First-principles data

| Crystal | Case | Method | Isotropic part of the beryllium-9 hyperfine coupling tensor [MHz] | ⁹Be dipolar HFC constant A<sub>dip</sub> (A∥ = A<sub>iso</sub> + 2A_dip) [MHz] | C<sub>Q</sub>(⁹Be) [MHz] | Integrated spin magnetization in the atom's Voronoi volume [electrons] |
|---|---|---|---|---|---|---|
| low quartz (silica) | Be substituting for Si, charge -1, spin 1/2, about C1 symmetry, nucleus: Be with 4 O at 1.55 to 1.65 Å, part of the defect, 1.65 Å from the atom with the most spin | PBEsol on HSE06 geometries | 2.93 | 0.81 | 0.81 | -0.007 |